Calculated properties

BaPt3O7 in R-3, temperature: 300 | Boltzmann equation in PET-MAD, on a structure that the potential relaxed and DFT didn't | isotropic average of κ$_{l}$ at 300 K in the absence of isotopic disorder (MLFF-based Boltzmann transport calculation): 7.77 W/(m K) | wave-like tunneling fraction of κ$_{L}$ at 300 K from the Boltzmann transport equation with a machine learning potential: 3.00 % | 4-phonon scattering normalised by total scattering for heat-transporting modes at 300 K (phonon Boltzmann equation, MLFF): 6.0 % | phonon mean free path at which the normalized cumulative κ$_{L}$ reaches 0.5 (BTE with an MLFF, T = 300 K): 56.4 nm